Computed values

| formula | symmetry | system | theory | remark | substitution energy [eV] |
|---|---|---|---|---|---|
| LaPdAgAl2 | Cmme | Pb substituting for Al (5-fold site), 1 in 12 | r2SCAN+SOC | doubtful: it includes the strain energy of another functional's geometry | 0.55 |
| CaPd2NiGa4 | R-3m, rhombohedral | Co at the Pd position, site fraction 1/8 | MACE-MPA-0 (machine-learned potential) | - | 0.81 |
| Heusler MnCo2Ge | - | Ga at the Mn position, site fraction 1/8 | PBEsol | - | 0.12 |
| BaYAgTe3 | Cmcm | Cs substituting for Ba, 1 in 6 | HSE06 | doubtful: a missing or small moment may come from starting with too little spin, or none | 2.71 |
| CdZn3O4 | I-42m, tetragonal | Ga at the Cd position, site fraction 1/4 | HSE06 | doubtful: it includes the strain energy of another functional's geometry | -1.33 |
| AlN | R3m | C substituting for N (site 2 of 5), 1 in 35 | SCAN | doubtful: it includes the strain energy of another functional's geometry | 5.12 |
| KH3Cu2S2O10 | C2/m | Au substituting for Cu, 1 in 4 | r2SCAN | doubtful | 2.51 |
| Sn3Si3CGe5 | Cm, monoclinic | P at the Ge position (site 1 of 5), site fraction 1/15 | PBEsol | - | -0.11 |